DFT results

At the DFT-r2SCAN level, a random alloy of Zr2Si0.5Rh0.5 (I4/mcm, No. 140) shows an alloy formation energy relative to the end members of 28.4 meV per atom, a regular-solution interaction parameter of 0.341 eV per shared site, a net magnetic spin moment μ_spin of 0.00 μ_B/atom, a ρ_calc of 7.01 g/cm³ and an excess volume over the linear Vegard interpolation between end members of -0.4 %.
At the r2SCAN+U level, a random alloy of FeInO3 (R-3c) shows an alloy formation energy relative to the end members of 44.6 meV per atom, a regular-solution interaction parameter of 0.446 eV per shared site, a net magnetic spin moment μ_spin of 0.00 μ_B/atom, a ρ_calc of 6.34 g/cm³ and an excess volume over the linear Vegard interpolation between end members of 0.6 %.